Calculated properties

trigonal ThCu2P2(0001) covered by CsCl-type TmTl(111); r²SCAN+rVV10 with HSE06 band edges (remark: this method failed a lab check: a barrier's change between two metals on one substrate; 4f levels left out); E_c − E_F at the interface -0.199 eV; E_F − E_v at the interface 0.548 eV
film of antifluorite Li2O(111) on cubic SrMnO3(111); r²SCAN+rVV10; ideal work of separation 0.632 J/m^2; d_min (film–substrate) 1.95 Å; interfacial dipole -0.228 eV
film of cubic NdSe(100) on rhombohedral Sb(01-15); r²SCAN+rVV10; ideal work of separation 0.803 J/m^2; d_min (film–substrate) 3.10 Å; contact potential -1.64 eV
Fm-3m Au(100) on P4/nmm NdOCl(001); r²SCAN+rVV10 (remark: this method failed a lab check: work of separation); ideal work of separation 0.430 J/m^2
cubic BaTe(100) covered by rutile IrO2(110); r²SCAN+rVV10 with HSE06 band edges (remark: this method failed a lab check: a barrier's change between two metals on one substrate); E_c − E_F at the interface 0.541 eV; E_F − E_v at the interface 1.50 eV
Sc3Zn/a-HfO2; r2SCAN meta-GGA (remark: a learned potential made the glass; this method failed a lab check: effective work function on HfO₂); effective workfunction Φ_eff 3.31 eV
Cd2Ge2As3N (C2, No. 5), (210) surface plane; r2SCAN meta-GGA; surface energy σ 0.64 J/m^2
film of cubic Fe(100) on cubic HfPdSn(100); r²SCAN+rVV10 (remark: this method failed a lab check: work of separation); ideal work of separation 2.42 J/m^2
film of antiperovskite K3OI(100) on trigonal Ge2As2Te5(0001); r²SCAN+rVV10; ideal work of separation 0.546 J/m^2; d_min (film–substrate) 2.05 Å; interfacial dipole -2.00 eV
Nb/a-Al2O3; r2SCAN meta-GGA (remark: a learned potential made the glass; this method failed a lab check: effective work function on HfO₂); effective workfunction Φ_eff 3.92 eV
film of NaTl-type LiGa(100) on cubic TaN(100); r²SCAN+rVV10; ideal work of separation 1.55 J/m^2; d_min (film–substrate) 1.99 Å; contact potential 0.694 eV
MoSeTe/GaS bilayer; r²SCAN+rVV10 with HSE06 band edges; ΔE_c (MoSeTe relative to GaS) 0.119 eV
amorphous SiO2/HfO2 with an oxide layer of 75% Al and 25% Th; r2SCAN meta-GGA (remark: a learned potential made the glass); Vth change 0.058 V; added thickness 2.25 Å; excess energy per cation over the crystalline oxide 0.447 eV
film of orthorhombic RuGa2(001) on trigonal BaMg2Sb2(0001); r²SCAN+rVV10; ideal work of separation 1.57 J/m^2; d_min (film–substrate) 2.67 Å; interfacial dipole 1.16 eV
film of α-W(111) on orthorhombic Sb2S3(100); r²SCAN+rVV10 (remark: this method failed a lab check: work of separation); ideal work of separation 2.78 J/m^2
I41/amd Sn(100) on Pnma Ir3Si4(100); r²SCAN+rVV10; ideal work of separation 1.94 J/m^2; d_min (film–substrate) 2.73 Å; contact potential -0.683 eV
Al0.375Ga0.625As0.25Sb0.75/Al0.3125Ga0.6875Sb on AlSb(001); HSE06 with spin–orbit coupling; ΔE_c (Al0.3125Ga0.6875Sb relative to Al0.375Ga0.625As0.25Sb0.75) 0.216 eV; ΔE_v (Al0.375Ga0.625As0.25Sb0.75 relative to Al0.3125Ga0.6875Sb) -0.0437 eV; calculated band gap E_g of Al0.375Ga0.625As0.25Sb0.75 0.707 eV; calculated band gap E_g of Al0.3125Ga0.6875Sb 0.880 eV
chalcopyrite MgGeP2(101) covered by CaCu5-type ThIr5(10-10); r²SCAN+rVV10 with HSE06 band edges (remark: this method failed a lab check: a barrier's change between two metals on one substrate); E_c − E_F at the interface 0.978 eV; E_F − E_v at the interface 1.11 eV
phosphorene/GeSe bilayer; r²SCAN+rVV10; adhesion energy 20.7 meV/Å^2; interface spacing 3.34 Å; interfacial dipole 0.0411 eV
CoSi2/ZnS(110) Schottky junction; r²SCAN with HSE06 band edges (remark: this method failed a lab check: a barrier's change between two contacts on one III–V crystal; this method failed a lab check: a barrier's change between two nitrides or other such compounds on Si or Ge); E_c − E_F at the interface 1.52 eV; E_F − E_v at the interface 1.84 eV
Pm-3m VTc(111) on I41/a BaMoO4(101); r²SCAN+rVV10; d_min (film–substrate) 1.77 Å; interfacial dipole 2.55 eV
film of rhombohedral Ba2NF(10-14) on orthorhombic Cs2Se3(010); r²SCAN+rVV10; ideal work of separation 0.375 J/m^2; d_min (film–substrate) 3.20 Å; interfacial dipole 0.179 eV
HfNBr on SnSb2Te4; r²SCAN+rVV10 with HSE06 band edges; ΔE_c (HfNBr relative to SnSb2Te4) 0.375 eV
film of orthorhombic Ni3B(001) on wurtz-stannite Cu2CdSiS4(110); r²SCAN+rVV10; d_min (film–substrate) 2.12 Å; interfacial dipole 0.244 eV